First-principles data

polar orthorhombic (Pca21) HfO2 with Sc on 3.12% of the cation sites and F on 1.56% of the anion sites, stress-free, one quasi-random Hf31ScO63F cell; LDA (remark: not checked against measurements); tr(ε$_{∞}$)/3 5.12
Sr-doped tetragonal (P42/nmc) Hf$_{0.5}$Zr$_{0.5}$O$_{2}$ with Sr on 3.12% of cation sites and compensating vacancies on 1.56% of O sites, epitaxially strained to the (111) plane of the polar phase at -3% biaxial strain, in its own lowest-energy orientation, single Zr$_{16}$Hf$_{15}$SrO$_{63}$ SQS; PBEsol (remark: not checked against measurements; the tetragonal cell is distorted, and is tetragonal only on average); tr(ε$_{∞}$)/3 5.13
Ba-doped tetragonal (P42/nmc) Hf$_{0.5}$Zr$_{0.5}$O$_{2}$ with Ba on 6.25% of cation sites and compensating vacancies on 3.12% of O sites, epitaxially strained to the (001) plane of the polar phase at +2% biaxial strain, in its own lowest-energy orientation, single Hf$_{15}$Zr$_{15}$Ba$_{2}$O$_{62}$ SQS; r2SCAN (remark: not checked against measurements; the tetragonal cell is distorted, and is tetragonal only on average); tr(ε$_{∞}$)/3 4.74
monoclinic HfO$_{2}$, space group P21/c, with In on 3.12% and Ta on 3.12% of cation sites, zero stress, one Hf$_{30}$InTaO$_{64}$ special quasirandom structure (SQS); r²SCAN+rVV10 (remark: not checked against measurements); tr(ε$_{∞}$)/3 4.61
monoclinic ZrO$_{2}$, space group P21/c, doped with cobalt (6.25% of cation sites) and containing 3.12% compensating oxygen vacancies, zero stress, one Zr$_{30}$Co$_{2}$O$_{62}$ special quasirandom structure (SQS); r²SCAN+rVV10 (remark: not checked against measurements); tr(ε$_{∞}$)/3 4.85
tetragonal (P42/nmc) ZrO2 with Ti on 12.5% of the cation sites, clamped to the polar phase's (001) plane at 0% biaxial strain, in its own lowest orientation, one quasi-random Zr28Ti4O64 cell; LDA (remark: not checked against measurements); tr(ε$_{∞}$)/3 5.71
t-phase Hf$_{0.5}$Zr$_{0.5}$O$_{2}$ (space group P42/nmc) with 3.12 cation% Y and 3.12 cation% Ta, zero stress, one Hf$_{15}$Zr$_{15}$YTaO$_{64}$ special quasirandom structure (SQS); r²SCAN+rVV10 (remark: not checked against measurements); tr(ε$_{∞}$)/3 4.93
tetragonal (P42/nmc) HfO2 with Al on 12.5% of the cation sites and compensating vacancies on 3.12% of the O sites, with the dopants filling adjacent cation planes in turn, normal to the polar phase's b axis, stress-free, Hf28Al4O62 cell; r2SCAN (remark: not checked against measurements; the tetragonal cell is distorted, and is tetragonal only on average); tr(ε$_{∞}$)/3 4.53
germanium-doped tetragonal-phase Hf$_{0.5}$Zr$_{0.5}$O$_{2}$ (P42/nmc), doping level 9.38% of cation sites, zero stress, one Zr$_{15}$Hf$_{14}$Ge$_{3}$O$_{64}$ special quasirandom structure (SQS); r²SCAN+rVV10 (remark: not checked against measurements; the tetragonal cell is distorted, and is tetragonal only on average); tr(ε$_{∞}$)/3 4.83
polar o-ZrO$_{2}$ with 6.25% of the cations replaced by K and 4.69% of the O sites left vacant as compensation, zero stress, one Zr$_{30}$K$_{2}$O$_{61}$ special quasirandom structure (SQS); LDA (remark: not checked against measurements; a more distorted form of the stress-free polar phase is lower); tr(ε$_{∞}$)/3 5.30
monoclinic Hf$_{0.5}$Zr$_{0.5}$O$_{2}$, space group P21/c, doped with manganese (3.12% of cation sites) and containing 1.56% compensating oxygen vacancies, zero stress, one Zr$_{16}$Hf$_{15}$MnO$_{63}$ special quasirandom structure (SQS); PBEsol (remark: not checked against measurements); tr(ε$_{∞}$)/3 5.13
t-phase Hf$_{0.5}$Zr$_{0.5}$O$_{2}$ (space group P42/nmc) with 6.25 cation% Sc and 6.25 cation% Ta, zero stress, one Hf$_{14}$Zr$_{14}$Sc$_{2}$Ta$_{2}$O$_{64}$ special quasirandom structure (SQS); r²SCAN+rVV10 (remark: not checked against measurements); tr(ε$_{∞}$)/3 4.96